formula	space group	method	remark	highest zone-center phonon frequency [cm⁻¹]
SrSiO3	Pm-3m	HSE06 hybrid DFT	without LO-TO splitting	643